DFT results

With HSEsol, we obtain for the point defect Zn_Si in sinoite (Si2N2O) (lowest-energy configuration for each charge state) (remark: not checked against measurements) an E(1-/2-) - E_VBM of 1.87 eV, a pressure dependence of the (-1/-2) level above EV, d(ET − EV)/dP of 21 meV/GPa and a pressure coefficient of the (-1/-2) transition level relative to the conduction band, as depth below the CBM of 38 meV/GPa.